Simulation summary

Crystal	Symmetry	Case	Method	Remark	Result
MoWTe4 (molybdenum tungsten telluride)	-	2D sheet	PBE	-	electronic density of states near the Fermi level (within about 0.4 eV) 0.258 states/eV per atom; alloy formation energy referenced to the corresponding MoTe2 and WTe2 sheets -0.322 meV/atom
anatase IrO2	I41/amd	neutral H interstitial, 30-atom cell	r2SCAN+D3(BJ)-ATM	-	electronic density of states near the Fermi level (within about 0.4 eV) 0.468 states/eV per atom
Ta5NbN6 (tantalum niobium nitride)	P-6, no. 174	neutral N vacancy, 36-atom supercell	PBEsol	-	electronic density of states near the Fermi level (within about 0.4 eV) 0.194 states/eV per atom
FeNiS2Sb2	Pm, no. 6	neutral Fe vacancy, 24-atom supercell	PBE	-	electronic density of states near the Fermi level (within about 0.4 eV) 0.521 states/eV per atom; DOS spin polarization near E_F -1.70 %; M_tot per cell 0.180 μB; maximum site-projected spin moment 0.089 μB
WReO6 (tungsten rhenium oxide)	Fm-3m, no. 225	vanadium-on-W substitution, site fraction 1/4	r²SCAN	doubtful	electronic density of states near the Fermi level (within about 0.4 eV) 0.143 states/eV per atom
TaW6Mo	P2/m	neutral Mo-on-Ta antisite, 32-atom cell	PBE	-	electronic density of states near the Fermi level (within about 0.4 eV) 0.443 states/eV per atom
FeS	-	Li substituting for Fe in a sheet, 12.5% Li	LDA	-	electronic density of states near the Fermi level (within about 0.4 eV) 0.577 states/eV per atom
CdSeSnTe	R3m, no. 160	neutral Se vacancy, 28-atom supercell	r²SCAN	-	electronic density of states near the Fermi level (within about 0.4 eV) 0.121 states/eV per atom